Formula & Symmetry & Case & Functional & Remark & Result \\
\hline
α-quartz GeO2 & P3121 & F on O's site, charge 0, spin 1/2, about C1 symmetry, nucleus: F with 1 Ge at 1.74 Å, part of the defect, 2.49 Å from the atom with the most spin & HSE06 hybrid DFT & this charge is never the stable one; in a test radical the isotropic part was over 25% off the all-electron value & isotropic ¹⁹F hyperfine coupling a 716 MHz; axial ¹⁹F hyperfine coupling b (A∥ = a + 2b) 109 MHz \\
HfCu2P2 & P-3m1 & r2SCAN structure & r2SCAN + Boltzmann transport with a constant mean free path & this method missed its lab check; the mean Hall coefficient's sign depends on the scattering that is assumed; the bands' parts of the mean Hall coefficient nearly cancel, so unequal scattering could change even its sign & ordinary weak-field Hall coefficient at 295 K (negative if electron-like) (field along a) -9.16 ×10⁻¹⁰ m³/C; ordinary weak-field Hall coefficient at 295 K (negative if electron-like) (field along c) 11.8 ×10⁻¹⁰ m³/C; ordinary weak-field Hall coefficient at 295 K (negative if electron-like) (averaged over directions) -2.16 ×10⁻¹⁰ m³/C \\
hydrogen-passivated Ge(100)-2×1 surface with one hydrogen atom on each dimer atom & - & etch step (*Ge)2(*GeH)GeH + H2(g) → (*Ge)2GeH2 + *GeH2 (H2 breaking the Ge-Ge dimer bond), supercell cross-section 1.28 nm² & r2SCAN+rVV10 & its k-points omit Γ, so the gap may be too wide & highest occupied level of the slab (before the step, relative to vacuum) -4.92 eV; lowest unoccupied level of the slab (before the step, relative to vacuum) -3.54 eV \\
bare TiSi$_{2}$ (C54) (001) & - & reaction Hf(OiPr)4 → C12H27HfO4* + H* (by C-H scission; Hf(OiPr)4 = tetraisopropoxohafnium), simulation cell cross-section 1.57 nm² & r2SCAN+rVV10 & this method missed its lab check on barriers; the slab has a lower form & transition-state energy (relative to the separated reactants) -3.08 eV \\
bare Mo(110) & - & surface Mo atom (bonded to H and 10 Mo, and to Si of the adsorbate; level with the adsorbate-free surface's top heavy atom; one of 3 alike) beside intact adsorbed SiH4, coverage 0.89 per nm² & PBEsol ΔSCF on r2SCAN+rVV10 geometries & its lab check passed, but had no case like this; partly dissociated, with a bond stretched by over 18%; at best metastable, as a reacted form is lower & core-level Mo 3d5/2 binding energy (from the Fermi level, calibrated to one measured line) 227.65 eV; core-level Mo 3d5/2 binding-energy shift (relative to the substrate's own line) -0.25 eV \\
the gas-phase ion-pair formation e⁻ + ScHCl2 → ScHCl⁺ + Cl⁻ + e⁻ & - & - & CCSD(T)//ωB97X-D3(BJ) & not checked against measurements & thermochemical threshold energy at 0 K 8.74 eV \\
SiH4 adsorbed on a free monolayer of WS2 & - & coverage 0.72 per nm², intact & RPA@PBEsol//r2SCAN+rVV10 & not checked against measurements & adsorption energy (negative if bound) -0.15 eV \\
Si(100)-(2×1):H,OH in which every dimer carries one OH and one H and every OH sits on the same side of the row & - & etch step (*Si)2(*SiH)Si(OH) + HCl(g) → (*Si)2(*SiH)SiCl + H2O(g) (HCl replacing OH), 1.18 nm^2 surface supercell & ωB97M-V//r2SCAN+rVV10 & not checked against measurements & adsorption energy before reaction (negative if bound) -0.44 eV; reaction energy (from the separated reactants to the separated products) -0.21 eV; reaction energy (from the separated reactants to the adsorbed products, before desorption) -0.71 eV; desorption energy of the gaseous product 0.50 eV \\
the reaction Ti(N(CH3)2)2(NH2)Cl* → Ti(N(CH3)2)2(NH)Cl* + H* on N/Ti-terminated TiN(100) & - & - & harmonic transition-state theory on optB88-vdW//rev-vdW-DF2 & the same calculation in rev-vdW-DF2 missed its lab check on barriers & log10 of the forward rate constant in s⁻¹ (200 °C) 1.4; log10 of the forward rate constant in s⁻¹ (300 °C) 3.4; log10 of the forward rate constant in s⁻¹ (400 °C) 4.8; log10 of the backward rate constant in s⁻¹ (300 °C, per site at unit coverages) 5.0 \\
Σ7 (321)[-111] symmetric tilt grain boundary in bcc W & - & - & r2SCAN meta-GGA & - & radius of the largest interstitial hole, to the nearest nucleus 2.10 Å \\
reaction RuO(dmpd)* → Ru(dmpd)* + O* on Ru(10-15) & - & dmpd: 2,4-dimethylpentadienyl & RPBE//rev-vdW-DF2 & this method puts whole depositions too far uphill & reaction energy (each species adsorbed separately) -0.67 eV \\
hydroxylated α-cristobalite SiO$_{2}$(101) (single silanols, 4.9 OH/nm²) & - & O atom (in C6H20HfLaN3O2; bonded to 2 H and La; donating an H bond to O) of the adsorbed product of the step La-O-H* + Hf(NMe2)4 → La-O-Hf(NMe2)3* + HNMe2 (earlier: LaCp3 binds at O-H and loses Cp as CpH, then H2O replaces the grafted group's Cp with OH, releasing CpH (twice)), areal coverage of 0.61 per square nanometer & PBEsol ΔSCF on r2SCAN+rVV10 geometries & not checked against measurements; the product may have lower forms; less sure, as electrons probably drifted into a level that the hole pulls down & core-level O 1s binding-energy shift (relative to O bonded to 2 H in gaseous H2O) -0.51 eV \\
adsorption system of H$_{2}$S on hydroxylated HfO$_{2}$($\bar{1}$11) (monoclinic phase), 2.3 terminal and 2.3 bridging OH nm^-2 & - & molecular adsorption, coverage 0.76 nm⁻² & r2SCAN+rVV10 & - & shortest bond from adsorbate S to surface Hf 2.82 Å; shortest hydrogen bond (S-H···O, from the adsorbate's H to the acceptor) 1.68 Å; largest change in S-H bond length on adsorption 0.064 Å \\
Ir(111)-(2×2)-O (θ = 1/4, fcc sites) & - & surface Ir atom (bonded to 9 Ir, and to I of the adsorbate; 1.2 Å below the adsorbate-free surface's top heavy atom) beside intact adsorbed HI, areal coverage of 0.98 per square nanometer & r2SCAN on r2SCAN+rVV10 geometries & at best metastable, as a reacted form is lower & Bader charge of Ir (ground state) -0.08 e; Bader charge of Ir (with the core hole, counting its charge) -0.23 e \\
decomposition of chemisorbed or physisorbed CH$_{3}$C(CH$_{2}$)N to surface-bound CH$_{3}$C(CH)N and H on Al/Ni-terminated NiAl(110) & - & - & RPBE//rev-vdW-DF2 & not checked against measurements & reaction energy (each species adsorbed separately) 0.21 eV \\
amorphous InGaZnO4 of low density (5.24 g/cm³) & - & Ga atom (bonded to 4 O at 1.85 to 1.88 Å), defect-free, quenched sample 1 & r2SCAN with semicore states & such values missed their lab check; a learned potential made the glass & quadrupole coupling C_Q of ⁷¹Ga 5.1 MHz \\
clean GaN (11$\bar{2}$0) & - & reaction GaCl(g) → GaCl* (adsorption of a growth species), periodic surface cell, 1.14 nm² & ωB97M-V//r2SCAN+rVV10 & not checked against measurements & adsorption energy (negative if bound) -1.91 eV \\
gas-phase dissociative ionization e⁻ + SiEt3Cl → SiEt2Cl⁺ + C2H5 + 2 e⁻ & - & - & PBE0-D3(BJ)//ωB97X-D3(BJ) & not checked against measurements & thermochemical threshold energy at 0 K 10.17 eV \\
AlH(CH$_{3}$)F on the Al-terminated (110) surface of Al$_{3}$Ta & - & - & RPBE//rev-vdW-DF2 & the same calculation in rev-vdW-DF2 missed its lab check on binding energies & harmonic free energy of adsorption at 10 Pa (200 °C) -0.07 eV; harmonic free energy of adsorption at 10 Pa (300 °C) 0.21 eV; harmonic free energy of adsorption at 10 Pa (400 °C) 0.48 eV \\
Cu & - & interstitial F atom (F$_\text{i}$), at the lowest point of the migration energy curve & r2SCAN meta-GGA & the same calculation in PBEsol missed its lab check & isotropic principal value of the elastic dipole (positive if it expands the crystal) 16.5 eV \\
Si(OCH$_{3}$)$_{3}$(CH$_{2}$CH$_{2}$CH$_{3}$)···Si(OH)(OSiH$_{3}$)$_{3}$ pre-reactive complex leading to Si(OCH$_{3}$)$_{2}$(CH$_{2}$CH$_{2}$CH$_{3}$)(OSi(OSiH$_{3}$)$_{3}$) + CH$_{3}$OH in the gas phase & - & singlet; second reactant: a molecular model of a lone silanol; surface modeled: silica & ωB97X-D3(BJ) & - & entropy at 298 K and 1 bar relative to the separated reactants -226.2 J/(mol K); total Hirshfeld charge on the first reactant's atoms 0.18 e \\
crystalline CdF$_{2}$ & Fm-3m & etch reaction CdF2(s) + CH4(g) → CdF(CH3)(g) + HF(g) & r2SCAN+rVV10 & - & overall reaction energy per atom removed 3.78 eV \\
P42/nmc HfO$_{2}$ containing 12.5 cation% Y, 6.25 cation% Ce and compensating vacancies on 3.12% of O sites & - & stress-free, Hf$_{26}$Y$_{4}$Ce$_{2}$O$_{62}$ SQS supercell, one configuration & DFT (PBEsol) & not checked against measurements; the tetragonal cell is distorted, and is tetragonal only on average & mean optical permittivity 5.22 \\
surface dissociation AlH(N(CH$_{3}$)$_{3}$)* → AlH* + N(CH$_{3}$)$_{3}$* on Al$_{3}$Sc(111) with Al/Sc termination & - & - & harmonic transition-state theory on rev-vdW-DF2 & this method missed its lab check on barriers & log10 of the forward rate constant in s⁻¹ (200 °C) 7.8; log10 of the forward rate constant in s⁻¹ (300 °C) 8.8; log10 of the forward rate constant in s⁻¹ (400 °C) 9.5; log10 of the backward rate constant in s⁻¹ (300 °C, per site at unit coverages) 8.3 \\